Computed values

Ag7In6 in R-3m was studied in r²SCAN, where its formation enthalpy equals -0.01 eV per atom.
Fe2Sr2O5 in Fmmm, #69 was studied in HSE, where its formation enthalpy equals -2.30 eV per atom. When Fe2Sr2O5 (Ima2) is measured, the formation enthalpy is -2.455 eV/atom (298 K).
Within r²SCAN, ZnNi2Ge2 in P-3m1, #164 is found to have a formation enthalpy of -0.20 eV per atom.
Within r²SCAN+rVV10, Al2LiTe3I in Cm, #8 is found to have a formation enthalpy of -0.75 eV per atom.
Within r²SCAN, Ti2HfC in Cmmm, #65 is found to have a formation enthalpy of -0.50 eV per atom.
Within r²SCAN, Hf4CaN5 in R-3m, #166 is found to have a formation enthalpy of -1.87 eV per atom.
Within r²SCAN+rVV10, SnGa4As2S in I-42m, #121 is found to have a formation enthalpy of -0.34 eV per atom.
Within GGA-PBEsol, Be2Pt2CeN in I4/mmm, #139 is found to have a formation enthalpy of -1.00 eV per atom.
Within HSE, SnTi2O6 in P42/mnm, #136 is found to have a formation enthalpy of -2.65 eV per atom.
Zn3Zr in P63/mmc, #194 was studied in r²SCAN, where its formation enthalpy equals -0.32 eV per atom.
Within r²SCAN, Zn3IrCa in P4/nmm, #129 is found to have a formation enthalpy of -0.36 eV per atom.
Bi2SnSr2 in Immm, #71 was studied in r²SCAN, where its formation enthalpy equals -0.76 eV per atom.